Simulation summary

Q: What does r²SCAN give for Mg3ZrCu4 (space group R-3m, no. 166) (remark: metallic, and in good metals electrons carry most of the heat)?
A: The K/G is 2.15, the longitudinal elastic wave velocity (v_l) is 5.08 km/s, the shear wave velocity is 2.72 km/s, the v_m is 3.04 km/s, the θ_D is 361 K and the minimum lattice thermal conductivity κ_min is 0.93 W/(m K).

Q: What does r²SCAN give for Pd4Au3 (space group Immm, no. 71) (remark: metallic, and in good metals electrons carry most of the heat)?
A: The K/G is 4.85, the longitudinal elastic wave velocity (v_l) is 3.81 km/s, the shear wave velocity is 1.53 km/s, the v_m is 1.74 km/s, the θ_D is 205 K and the minimum lattice thermal conductivity κ_min is 0.60 W/(m K).

Q: What does r²SCAN+rVV10 give for Ba5SrTe6 (space group C2/m)?
A: The K/G is 1.72, the longitudinal elastic wave velocity (v_l) is 3.40 km/s, the shear wave velocity is 1.95 km/s, the v_m is 2.16 km/s, the θ_D is 185 K and the minimum lattice thermal conductivity κ_min is 0.34 W/(m K).

Task: estimate the r²SCAN result for Ca2Pt2Al3 (space group C2/m, no. 12) (remark: metallic, and in good metals electrons carry most of the heat).
Answer: K/G 1.69, longitudinal elastic wave velocity (v_l) 4.73 km/s, shear wave velocity 2.72 km/s, v_m 3.02 km/s, θ_D 330 K and minimum lattice thermal conductivity κ_min 0.76 W/(m K)

Task: estimate the r²SCAN result for ScHfCuZn (space group P4mm, no. 99) (remark: metallic, and in good metals electrons carry most of the heat).
Answer: K/G 2.39, longitudinal elastic wave velocity (v_l) 4.42 km/s, shear wave velocity 2.29 km/s, v_m 2.56 km/s, θ_D 294 K and minimum lattice thermal conductivity κ_min 0.74 W/(m K)

Task: estimate the r²SCAN+rVV10 result for Ag2BiInS4 (space group Pmn21, no. 31).
Answer: K/G 4.06, longitudinal elastic wave velocity (v_l) 3.14 km/s, shear wave velocity 1.35 km/s, v_m 1.53 km/s, θ_D 156 K and minimum lattice thermal conductivity κ_min 0.38 W/(m K)

Q: What does r²SCAN+U+rVV10 give for molysite (FeCl3) (space group R-3)?
A: The K/G is 1.69, the longitudinal elastic wave velocity (v_l) is 3.52 km/s, the shear wave velocity is 2.03 km/s, the v_m is 2.25 km/s, the θ_D is 235 K and the minimum lattice thermal conductivity κ_min is 0.52 W/(m K).
Experimentally, it has a Debye temperature of 225 K (effective value, from Fe-57 recoil-free fraction, Mössbauer Debye-Waller factor).

Q: What does r²SCAN give for Mg3Ru (space group Pmmn, no. 59) (remark: metallic, and in good metals electrons carry most of the heat)?
A: The K/G is 2.25, the longitudinal elastic wave velocity (v_l) is 5.50 km/s, the shear wave velocity is 2.90 km/s, the v_m is 3.25 km/s, the θ_D is 374 K and the minimum lattice thermal conductivity κ_min is 0.94 W/(m K).

Q: What does r²SCAN+U give for kieserite-type CoSeO4·H2O?
A: The K/G is 2.29, the longitudinal elastic wave velocity (v_l) is 4.75 km/s, the shear wave velocity is 2.50 km/s, the v_m is 2.79 km/s, the θ_D is 377 K and the minimum lattice thermal conductivity κ_min is 1.1 W/(m K).

Q: What does r²SCAN give for ScTaFeRu (space group P4mm, no. 99) (remark: metallic, and in good metals electrons carry most of the heat)?
A: The K/G is 1.82, the longitudinal elastic wave velocity (v_l) is 5.41 km/s, the shear wave velocity is 3.04 km/s, the v_m is 3.39 km/s, the θ_D is 405 K and the minimum lattice thermal conductivity κ_min is 1.0 W/(m K).

Task: estimate the r²SCAN+rVV10 result for Y5Sn2Sb2 (space group Cmce, no. 64) (remark: metallic, and in good metals electrons carry most of the heat).
Answer: K/G 1.92, longitudinal elastic wave velocity (v_l) 4.30 km/s, shear wave velocity 2.38 km/s, v_m 2.65 km/s, θ_D 260 K and minimum lattice thermal conductivity κ_min 0.54 W/(m K)

Q: What does r²SCAN give for TaOsSb (space group F-43m, no. 216)?
A: The K/G is 2.45, the longitudinal elastic wave velocity (v_l) is 4.80 km/s, the shear wave velocity is 2.47 km/s, the v_m is 2.76 km/s, the θ_D is 304 K and the minimum lattice thermal conductivity κ_min is 0.74 W/(m K).

Q: What does r²SCAN give for Pb3ZrTi2O9 (space group Pmm2)?
A: The K/G is 2.09, the longitudinal elastic wave velocity (v_l) is 4.39 km/s, the shear wave velocity is 2.37 km/s, the v_m is 2.65 km/s, the θ_D is 330 K and the minimum lattice thermal conductivity κ_min is 0.89 W/(m K).

Q: What does r²SCAN give for Hf6Al6N (space group Fd-3m) (remark: metallic, and in good metals electrons carry most of the heat)?
A: The K/G is 1.42, the longitudinal elastic wave velocity (v_l) is 5.34 km/s, the shear wave velocity is 3.22 km/s, the v_m is 3.56 km/s, the θ_D is 411 K and the minimum lattice thermal conductivity κ_min is 0.99 W/(m K).

Task: estimate the r²SCAN result for Sc3Pd2Au2 (space group C2/m, no. 12) (remark: metallic, and in good metals electrons carry most of the heat).
Answer: K/G 3.38, longitudinal elastic wave velocity (v_l) 4.04 km/s, shear wave velocity 1.86 km/s, v_m 2.10 km/s, θ_D 238 K and minimum lattice thermal conductivity κ_min 0.63 W/(m K)

Task: estimate the r²SCAN+U result for MnTi2GeO6 (space group R3).
Answer: K/G 2.97, longitudinal elastic wave velocity (v_l) 5.95 km/s, shear wave velocity 2.87 km/s, v_m 3.22 km/s, θ_D 423 K and minimum lattice thermal conductivity κ_min 1.3 W/(m K)